Computed values

crystal	symmetry	theory	average Pd-site bond length (6 nearest neighbors) [Å]
ZrPdGe₄	No. 10	GGA-PBEsol	2.645
PdMoO₄	No. 13	r²SCAN	2.149